InP (space group No. 216), ordered alloy with boron at a site fraction x = 1/8 on the indium sublattice, neutral In7BP8 cell of symmetry F-43m by r²SCAN (remark: good to about 1 Å³) -> volume change per B atom (from the pure host) -32.6 Å³